First-principles data

Task: estimate the DFT (r2SCAN) result for the (1 0 0) facet of monoclinic Ca<sub>3</sub>Hf<sub>2</sub>TaN<sub>6</sub> in No. 12 (slab thickness = 13.9 Å).
Answer: γ<sub>surf</sub> 1.15 J m-2